Simulation summary

amorphous Ga-Zn oxide (Ga:Zn = 5:1), Ga atom (bonded to 4 O; 3.94 Å from the defect) at an O vacancy holding one H (charge +1; as H on metal; the missing O was bonded to 3 Ga; nearest metals Ga at 1.6 Å, Ga at 2.0 Å, Ga at 3.0 Å, Ga at 3.1 Å and Zn at 3.3 Å) by HSE06 on r²SCAN geometries (remark: such values missed their lab check; a learned potential made the glass; includes a lasting rearrangement of the glass) => quadrupole coupling C_Q of ⁷¹Ga -11.2 MHz
amorphous In-Ga oxide (In:Ga = 1:5), Ga atom (bonded to 5 O; 3.40 Å from the defect) at interstitial H (charge -1; as a hydroxyl; nearest metals Ga at 2.3 Å, Ga at 2.8 Å, Ga at 2.8 Å, Ga at 2.8 Å and Ga at 3.2 Å) by HSE06 on r²SCAN geometries (remark: such values missed their lab check; a learned potential made the glass; the structure isn't a minimum in HSE06; metals trap two of the electrons, and in HSE06 such forms are almost never as stable as charge +1) => quadrupole coupling C_Q of ⁷¹Ga 15.9 MHz